Simulation summary

crystal	symmetry	case	functional	remark	result
SiO2 (amorphous, F coverage 4.1 nm⁻²)	-	etch step (*O)SiF3 + HF(g) → *OH + SiF4(g) (HF breaking the last Si-O back bond; once the site has reacted with 1 HF), at the Si atom initially coordinated to three F at 1.56, 1.57 and 1.57 Å and one O at 1.61 Å, breaking the 1.61 Å bond, 1.45 nm² supercell	HSE06-D3(BJ)//r²SCAN+rVV10	r2SCAN+rVV10 missed its lab check on barriers; one patch of a glass that a learned potential made; one site of one small amorphous model; the surface is metastable, as it has a lower form	activation barrier (from the adsorbed state) 1.09 eV; transition-state energy (relative to the separated reactants) 0.88 eV; reverse barrier (from the adsorbed products) 1.30 eV
the reaction CHCHCHCHC* → CHCCHCHC* + H* on Ru(10-11)	-	-	harmonic transition-state theory on RPBE//rev-vdW-DF2	the saddle is mainly another motion than the bond's breaking	log10 of the forward rate constant in s⁻¹ (200 °C) 5.1; log10 of the forward rate constant in s⁻¹ (300 °C) 6.4; log10 of the forward rate constant in s⁻¹ (400 °C) 7.4; log10 of the backward rate constant in s⁻¹ (300 °C, per site at unit coverages) 4.5
gaseous TiF3(SMe2)	-	name: (dimethyl sulfide)trifluorotitanium	ωB97M-V//ωB97X-D3(BJ)	not checked against measurements; spin-contaminated	adiabatic electron affinity (the anion is in loosely held pieces) 0.54 eV
monoclinic HfO2	-	interstitial titanium atom, charge +1, spin 1/2, about Ci symmetry, nucleus: Ti with 6 O at 2.02 to 2.52 Å and 2 Hf at 2.51 Å, part of the defect and with the most spin	DD-PBE0 on HSE06 geometries	transition-metal guests' couplings missed their lab check; the orbital term is left out, and may be large	axial ⁴⁷Ti hyperfine coupling b (A∥ = a + 2b) -8.35 MHz
2×1 reconstruction of the clean Si(001) surface	-	reaction Si2H6(g) → Si2H5* + H* (dissociative adsorption) at facing atoms of two dimer rows (bare Si and bare Si), 2.36 nm² supercell	rev-vdW-DF2//r²SCAN+rVV10	r2SCAN+rVV10 missed its lab check on barriers; a state with two lone dangling bonds may have a lower, spin-polarized form; the saddle may be that of another motion	activation barrier (from the adsorbed state) 0.03 eV; transition-state energy (relative to the separated reactants) -0.58 eV; reverse barrier 1.34 eV; overall barrier (largest rise from any state to a later one) 0.03 eV
GaAs (F-43m) with S replacing 3.12% of the As atoms (6.9×10²⁰ cm⁻³)	-	without spin-orbit coupling, periodic arrangement of neutral dopant atoms, undoped bulk r2SCAN cell dimensions	HSE06 on r²SCAN geometries	not checked against measurements	shift of the valence band edge on doping (aligned at the host's cores) -0.082 eV; spectral weight kept by the valence band edge 98 %; share of the valence band edge on S 1.2 %; shift of the conduction band edge on doping (aligned at the host's cores) -0.190 eV; spectral weight kept by the conduction band edge 83 %; share of the conduction band edge on S 3.7 %
aqueous W-O scission with HCl as the etching species (WO2(OH)-OWO2OH cluster for WO3)	-	via initial addition of the incoming ligand to the metal, 1 M etchant as a preformed complex, 3 added explicit waters	ωB97M-V/SMD//B3LYP-D4	this method missed its lab check; includes the metal's uptake of water; the metal may hold too few waters; forms with a further bridge, which can be much lower, were left out	Gibbs energy of the reactant complex relative to the separated reactants (25 °C) -23.8 kJ/mol; Gibbs energy of the first transition state relative to the separated reactants (W-Cl forms, 25 °C) -18.8 kJ/mol; Gibbs energy of the first intermediate relative to the separated reactants (with the bond whole and a new group other than water on the metal, 25 °C) -37.1 kJ/mol; Gibbs energy of the second transition state relative to the separated reactants (H transfer, 25 °C) 2.7 kJ/mol; Gibbs energy of the second intermediate relative to the separated reactants (with the bond whole and a new group other than water on the metal, 25 °C) -12.6 kJ/mol; Gibbs energy of the product complex relative to the separated reactants (25 °C) 19.7 kJ/mol
aqueous-phase reaction [Si(OH)3(SiH2BH3)]⁻ + HF → [SiH3(BH3)]⁻ + SiF(OH)3	-	undissociated solutes at 1 mol L⁻¹ in pure water, no explicit solvent molecules	ωB97M-V/C-PCM//B3LYP-D4	ωB97M-V favors borates' fluorination far too much, to judge by measurements; continuum solvation is poor at so high a charge	Gibbs energy of reaction at 25 °C -163.0 kJ/mol
amorphous InGaZnO_x (In/Ga/Zn molar ratio 2/1/1)	-	H atom (of a hydroxyl; nearest O at 0.993 and 1.77 Å; its O has Zn at 2.01 Å (which has 4 O), In at 2.29 Å (6 O), In at 2.40 Å (5 O)) at interstitial H (charge +1; as a hydroxyl; nearest metals Zn at 2.3 Å, Zn at 2.3 Å, In at 2.6 Å, Ga at 2.8 Å and In at 3.0 Å)	LAK on r²SCAN geometries	such values missed their lab check, which had only other elements; a learned potential made the glass	quadrupole coupling C_Q of ²H 0.213 MHz; field-gradient asymmetry η 0.04
a-Si3N4 with 4.3 NH2/nm² and 4.3 NH/nm²	-	reaction [C5H7O2]* + Mo(CO)6 → [C5H7O2]Mo(CO)5* + CO at a full inhibitor layer of acetylacetone (enol) (bound by Hacac + NH2* → C5H7O2* + NH3; 3.4 per nm²), less one molecule per cell,, 1.16 nm² supercell, gas pressure 10 Pa	transition-state theory on HSE06-D3(BJ)//r²SCAN+rVV10	not checked against measurements; an unconfirmed saddle; its edge-sharing tetrahedra may be unusually reactive; one patch of a glass that a learned potential made; the slab has a lower form; with estimated vibrations	Arrhenius activation energy of the reaction from the adsorbed state (250 °C) 1.34 eV; log10 of the rate constant of the reaction from the adsorbed state in s⁻¹ (250 °C) -0.4; log10 of the reverse rate constant in s⁻¹ (250 °C) 5.2; log10 of the reaction probability per collision (250 °C) -12.0
Rh2Si	Pnma, orthorhombic	(102) face, outer planes as cut: Si/Rh/Rh/Rh at depths of 0.0/0.2/0.7/1.1 Å, axes: 5.5 × 3.9 × 7.4 Å	r²SCAN+rVV10//rev-vdW-DF2	not checked against measurements	surface energy (at mid-range chemical potentials) 3.02 J/m2
amorphous Ta2O5 with 4.7 OH per nm²	-	reaction [C5H7O2]* + Hf(NMe2)4 → NMe2* + [C5H7O2]Hf(NMe2)3* (Hf(NMe2)4 = tetrakis(dimethylamido)hafnium) at a full inhibitor layer of acetylacetone (enol) (bound by Hacac + OH* → C5H7O2* + H2O; 3.1 per nm²), less one molecule per cell,, 1.27 nm² cell	ωB97M-V//r²SCAN+rVV10	not checked against measurements; one patch of a glass that a learned potential made; other bonds change too; the slab has a lower form	reaction energy (from the separated reactants to the adsorbed products) -2.34 eV